DFT results

Task: estimate the r2SCAN+rVV10 with HSE06 band edges result for hafnium trisulfide (Cmcm).
Answer: p-type doping limit above the VBM -0.48 eV and EC − EF at the n-type dopability limit -0.04 eV